According to HSE06-D3(BJ)//r2SCAN+rVV10, the reaction Ga(OCH3)* + 2 F* → Ga vacancy + GaF2(OCH3)(g) at a top Ga atom (originally bonded to 6 F) on hexacoordinate site on the (01-12) face of GaF3 (in-plane supercell area: 2.01 nm2) (remark: not checked against measurements; a state may be metastable) has a desorption energy of the etch product of 4.54 eV.
According to r2SCAN+rVV10, the reaction Al(NMe3)* + 3 F* → Al vacancy + AlF3(NMe3)(g) at a top Al atom (originally bonded to 5 F) on α-AlF3(01-12), five-coordinated site (in-plane supercell area: 1.92 nm2) (remark: not checked against measurements) has a desorption energy of the etch product of 5.47 eV.
According to r2SCAN+rVV10, the reaction Cu(py)* + Br* → Cu vacancy + CuBr(py)(g) (py = pyridine) at a top Cu atom (originally bonded to 3 Br) on CuBr(110) (1.78 nm² cell) (remark: not checked against measurements; the whole slab distorted, so it may not be the real surface) has a desorption energy of the etch product of 1.83 eV.
According to r2SCAN+rVV10, the reaction Li(OH)* → Li vacancy + Li(OH)(g) at a top Li atom (originally bonded to 5 F) on LiF surface with (100) orientation (in-plane supercell area: 1.18 nm2) (remark: not checked against measurements) has a desorption energy of the etch product of 3.94 eV.
According to rev-vdW-DF2//r2SCAN+rVV10, the reaction La(acnac)2* + Cl* → La vacancy + LaCl(acnac)2(g) (acnac = 4-iminopent-2-en-2-olate) at a top La atom (originally bonded to 8 Cl) on LaCl3 surface with (10-10) orientation (in-plane supercell area: 1.96 nm2) (remark: not checked against measurements) has a desorption energy of the etch product of 4.31 eV.
According to RPBE//r2SCAN+rVV10, the reaction Sn(CF3COO)3* + F* → Sn vacancy + SnF(CF3COO)3(g) at a top Sn atom (originally bonded to 6 F) on SnF4 surface with (001) orientation (in-plane supercell area: 1.65 nm2) (remark: not checked against measurements; a state may be metastable) has a desorption energy of the etch product of 0.39 eV.
At the RPBE//r2SCAN+rVV10 level, the reaction Sc(py)2* + 3 F* → Sc vacancy + ScF3(py)2(g) (py = pyridine) at a top Sc atom (originally bonded to 6 F) on hexacoordinate site on the (100) face of ScF3 (in-plane supercell area: 1.62 nm2) (remark: not checked against measurements; a state may be metastable; includes a rearrangement of the surface; the vacancy's form may be peculiar to r2SCAN+rVV10) shows a desorption energy of the etch product of 2.40 eV.
At the RPBE//r2SCAN+rVV10 level, the reaction Zr(hfac)* + 3 F* → Zr vacancy + ZrF3(hfac)(g) at a top Zr atom (originally bonded to 6 F; already out on the surface, 6.4 Å from its lattice site) on m-ZrO2(-111) fluorinated to 18.0 F per nm² (surface: rebuilt, cell area: 1.33 nm²) (remark: not checked against measurements; the surface has many rebuilt forms, and lower ones may exist; the surface is metastable, as it has a lower form) shows a desorption energy of the etch product of -0.09 eV.
According to r2SCAN+rVV10, the reaction Cu(NMe3)2* + Cl* → Cu vacancy + CuCl(NMe3)2(g) at a top Cu atom (originally bonded to 3 Cl) on CuCl surface with (110) orientation (in-plane supercell area: 1.60 nm2) (remark: not checked against measurements; the whole slab distorted, so it may not be the real surface) has a desorption energy of the etch product of 2.21 eV.
At the ωB97M-V//r2SCAN+rVV10 level, the reaction ZrH3* + F* → Zr vacancy + ZrH3F(g) at a top Zr atom (originally bonded to 6 F) on β-ZrF4(-111) (1.80 nm² cell) (remark: not checked against measurements) shows a desorption energy of the etch product of 3.11 eV.
According to ωB97M-V//r2SCAN+rVV10, the reaction MgCl2(DME)* + 2 H* (on O) → Mg vacancy holding 2 H + MgCl2(DME)(g) (DME = 1,2-dimethoxyethane) at a top Mg atom (originally bonded to 5 O) on pristine MgO(100) surface (in-plane supercell area: 1.41 nm2) (remark: not checked against measurements; a state may be metastable) has a desorption energy of the etch product of 2.83 eV.
At the r2SCAN+rVV10 level, the reaction Co(NMe2)* + Cl* → CoCl(NMe2)(g) at the added Co atom (originally bonded to 4 Cl) on CoCl2(10-14) + 1 CoCl2 unit (in-plane supercell area: 1.49 nm2) (remark: not checked against measurements) shows a desorption energy of the etch product of 2.07 eV.